Simulation summary

compound	space group	system	theory	remark	result
MgO$_{4}$Tl$_{2}$	P4$_{1}$22	-	DFT (r2SCAN)	-	formation enthalpy -1.39 eV atom⁻¹
Na7LiGe4O12	P2/m	-	DFT (r2SCAN)	-	V/N 10.1 Å^3/atom
CsIn3As2Te2	I-4m2	start: r²SCAN	GW (G₀W₀@r2SCAN)	-	calculated electronic band gap 1.20 eV
As$_{2}$CuMn$_{2}$Na	I4$_{1}$md	-	a study of an altermagnet's splitting in HSE06 (with r2SCAN's k-mesh correction)	from a coarse k-mesh	mean AM spin splitting at the HSE06 level 0.126 eV
Al2O2ClF	P21/m	-	vdW-DF-cx	-	calculated ΔE (lowest direct gap − fundamental gap, free-standing 1L) 0.00 eV; isolated-layer ionization energy IE (work function if metallic) 8.10 eV; vacuum level difference across the freestanding monolayer 0.00 eV; calculated band gap shift of the free-standing single layer relative to the bulk 0.06 eV; total magnetic moment per area of an isolated single layer 0 μB per nm²
KLaSTe	R$\bar{3}$m	-	r2SCAN+rVV10	-	V/N 33.2 Å^3/atom
AsLiV	P4/nmm	-	DFT (PBEsol)	-	net magnetization 0.00 μB per atom
Th4Pa3Ru3	Cmcm	-	DFT (r2SCAN)	-	elastic shear modulus 27 GPa; tensile modulus 72 GPa
AgCl$_{4}$Cs$_{2}$	P4/mmm	-	hybrid DFT (HSE06)	-	net magnetization 0.00 μB per atom
Al$_{4}$BiSe$_{5}$	P1	-	r2SCAN+rVV10	-	formation enthalpy -0.75 eV atom⁻¹
Ca$_{2}$S$_{3}$Th	P6$_{3}$/mmc	-	r2SCAN+rVV10	-	formation enthalpy -2.30 eV atom⁻¹
MnSi$_{2}$Th	Cmcm	-	DFT (r2SCAN)	-	formation enthalpy -0.63 eV atom⁻¹